Computed values

Q: What does GGA-PBEsol give for an isolated Co adatom on Ta(110) with 25% Al in the top layer (remark: not checked against measurements; the added element's arrangement is assumed)?
A: The lowest hopping diffusion barrier is 0.929 eV and the Ea (exchange mechanism, adatom with surface atom) is 0.855 eV.

Q: What does r²SCAN give for the hydrogen–oxygen complex (Hᵢ–Oᵢ) in 4H-silicon carbide (4H polytype, charge -1, Cs symmetry, local vibrational mode: the 2nd highest of 4) (remark: the structure may be metastable in r2SCAN)?
A: The harmonic vibrational frequency is 1451 cm⁻¹ and the harmonic wavenumber with deuterium substituted for the hydrogen atom of the defect is 1071 cm⁻¹.

Q: What does rev-vdW-DF2//r²SCAN+rVV10 give for CF₃COOH on bare alpha-Al₂O₃(0001) (coverage 0.73 per nm², reacted: split into C2O2F3 (on Al) and H (on O), 1 O-H bond opened) (remark: not checked against measurements; other products may be lower)?
A: The energy of reactive adsorption from the gas phase, negative for exothermic adsorption is -2.33 eV.

Q: What does r²SCAN on r²SCAN+rVV10 geometries give for a Mo atom (bonded to 2 O and 2 Cl, and to 2 O of the surface) of intact adsorbed MoO2Cl2 on clean (-111) face of ZrO₂ in the monoclinic phase (surface coverage 0.75 nm⁻²) (remark: at best metastable, as a reacted form is lower)?
A: The Mo Bader charge (ground state) is 2.59 e.

Task: estimate the r²SCAN+rVV10 result for the reaction [C4H9O3P]H* + Ru(EtCp)2 → [C4H9O3P]Ru(EtCp)* + EtCpH (Ru(EtCp)2 = bis(ethylcyclopentadienyl)ruthenium) at a full inhibitor layer of butylphosphonic acid (bound by BuPO3H2 + H* → PC4H10O3* + H2; 5.1 per nm²), less one molecule per cell, on Si(100)-(2×1), with one H on each dimer atom (1.18 nm² cell) (remark: not checked against measurements; a higher saddle may lie on the way).
Answer: apparent activation energy relative to the separated reactants 3.24 eV and energy barrier with respect to the adsorbed state 4.01 eV

Q: What does HSE06-D3//r²SCAN+rVV10 give for AlCl₃ on the AlN(10-10) surface, terminated by F on the outermost Al and H on the outermost N, one per atom (1.08 intact molecules per nm²) (remark: not checked against measurements; counts from the monomer, though the vapour can be largely dimers)?
A: The electronic adsorption energy ΔE_ads, exothermic negative is -1.47 eV.

Q: What does r²SCAN+rVV10 give for layered hexagonal Al₀.₆₇Sc₀.₃₃N doped with 16.7 cat% La, held flat (stress-free, Al₂₄Sc₁₆La₈N₄₈ SQS supercell, one configuration)?
A: The CN_eff(Al) is 3.9, the average bond distance of Al to its bonded neighbors is 1.956 Å, the CN_eff(Sc) is 4.7, the average bond distance of Sc to its bonded neighbors is 2.147 Å, the CN_eff(La) is 4.8 and the average bond distance of La to its bonded neighbors is 2.404 Å.

Q: What does r²SCAN + Boltzmann transport with a constant mean free path give for CsRh₂As₂ [I4/mmm] (geometry optimized at the r²SCAN level) (remark: this method missed its lab check; so anisotropic that a polycrystal's value can lie far from the mean)?
A: The Hall carrier concentration nH at 295 K (from the magnitude of the mean RH) is 0.733 ×10²² cm⁻³ and the carrier Hall mobility normalised to a mean free path of 1 nm at 295 K is 3.11 cm² V⁻¹ s⁻¹.